{"formula": "pyrite-type RuS2", "sg": "Pa-3", "xc": "PBE0", "computed electronic band gap [eV]": 2.67, "experiment": "band gap 1.38 eV"}